DFT results

Crystal, Space group, Case, Method, Remark, Result, lab value
Sc2OsAg intermetallic, No. 123, -, PBEsol, -, density of states within about 0.2 eV of the Fermi level 0.478 states/eV per atom; mean Fermi velocity 5.357 10⁵ m/s, -
ScInAl2N4, Cmmm, -, PBEsol, doubtful, hole mass (harmonic mean over directions) 0.497 m_e, -
YAu4Cu2 intermetallic, No. 139, -, r2SCAN, -, formation energy -0.42 eV/atom, -
TaMnIr2 intermetallic, No. 47, "+1.5% biaxial strain in (001), no Poisson relaxation", PET-OMat-S (machine-learned potential), not the ground state, "energy relative to the unstrained cell 10.86 meV/atom; mean in-plane stress, positive in tension 7.724 GPa", -
Sc2CuAgO4, P-6m2, -, HSE06, -, bulk modulus 139 GPa, -
AlB2-type MnB2, -, -, HSE06, not the ground state, magnetic moment 1.11 μB/atom, "saturation moment per atom = 0.0833 μB (AlB2 type, bulk magnetic measurements)"
C6H8O5, No. 13, at 3 GPa, r2SCAN+D3(BJ), -, theoretical band gap 2.72 eV, -
TiSn2Pt2Se10, C2/m, at 1.5 GPa, rev-vdW-DF2, -, density of states within about 0.4 eV of the Fermi level 0.275 states/eV per atom, -
CFN, No. 59, at 1.5 GPa, PBEsol+D3(BJ), -, hole mass (harmonic mean over directions) 1.596 m_e, -
H3GaNF3, No. 39, "+2.25% biaxial strain in (010), no Poisson relaxation", WC, -, "energy relative to the unstrained cell 3.121 meV/atom; mean in-plane stress, positive in tension 2.286 GPa", -
SbS, No. 164, ε_biax = -0.5% in the (0001) plane, r2SCAN+D3(BJ), -, "energy relative to the unstrained cell 0.366 meV/atom; mean in-plane stress, positive in tension -0.458 GPa", -
titanium nickel platinum arsenide (Ti3Ni3PtAs4), No. 8, -, evGW0@r2SCAN, -, theoretical band gap 0.90 eV, -